Crystal	Space group	Theory	Remark	Highest optical phonon frequency at Γ [cm^-1]
GeZr2C2Sn	I-4m2	PET-OMat-S (machine-learned potential)	without LO-TO splitting	621
C15H7Cl2N4O2	P21/c	rVV10	without LO-TO splitting	3170